At the r²SCAN level, an O atom (bonded to 3 In and 1 Ga; 3.63 Å from the defect) at an O vacancy (charge +2; the missing O was bonded to 3 In and 1 Ga; nearest metals Ga at 2.1 Å, In at 2.3 Å, In at 2.6 Å, In at 2.6 Å and Ga at 3.3 Å) in a-InGaZnO4 (low density, 5.53 g/cc) (remark: not checked against measurements; a learned potential made the glass; includes a lasting rearrangement of the glass; without the cell's charged background, about 0.2 eV higher per unit of positive charge; with the core hole its sign may differ) shows an O 1s binding energy shift in the initial-state approximation, relative to the O mean in the pristine film of 0.10 eV and an O 1s binding energy shift in the initial-state approximation, relative to the same atom without the defect of 0.19 eV.